[SevenNet-0 (machine-learned potential)] Sr2Mn2ZnBi3 (I4mm): E_f = -0.22 eV per atom
[PBE] GeHfO2S (P4/mmm, no. 123) (remark: doubtful: it includes the strain energy of another functional's geometry): E_f = -1.77 eV per atom
[PET-OMat-S (machine-learned potential)] Pb3SSeTe (Imm2, no. 44): E_f = -0.49 eV per atom
[MACE-MPA-0 (machine-learned potential)] AlGaIn3N5 (Cm, no. 8): E_f = -0.09 eV per atom
[revPBE] AuCdMgSn (F-43m, no. 216): E_f = -0.10 eV per atom
[PBEsol] Ge2Si3 (R3m): E_f = 0.02 eV per atom
[PBEsol] In2GaAlAs4 (P3m1): E_f = -0.24 eV per atom
[PBE] monoclinic O3Y2 (remark: doubtful: it includes the strain energy of another functional's geometry): E_f = -3.55 eV per atom [measured: O3Y2 (Ia-3): formation enthalpy -1905.3 kJ/mol, or -3.9494 eV/atom (298 K)]
[LDA] BaGeMg (P4/nmm, no. 129) (remark: doubtful: it includes the strain energy of another functional's geometry): E_f = -0.57 eV per atom
[BLYP] Ag3CuNi2Sn2 (P-4m2, no. 115) (remark: doubtful: it relaxed to a cell whose proportions differ from the given one's by over 8%): E_f = 0.19 eV per atom
[PET-OMAD-S (machine-learned potential)] Ag2BaNbSb4 (P4mm, no. 99): E_f = -0.24 eV per atom
[r2SCAN] ISi2Y3 (P-3m1, no. 164) (remark: doubtful: it includes the strain energy of another functional's geometry): E_f = -0.98 eV per atom
[PBE] Sb4NI (P3m1) (remark: doubtful: it includes the strain energy of another functional's geometry): E_f = 0.34 eV per atom
[SevenNet-l3i5 (machine-learned potential)] BaO6PbZr2 (P4/mmm, no. 123): E_f = -2.80 eV per atom
[LDA] Ge3N4 (I-43d, no. 220): E_f = -0.39 eV per atom [measured: Ge3N4 (phase not stated): formation enthalpy -65.3 kJ/mol (298 K)]
[r2SCAN] HfYZr2 (P3m1, no. 156) (remark: doubtful: it includes the strain energy of another functional's geometry): E_f = 0.08 eV per atom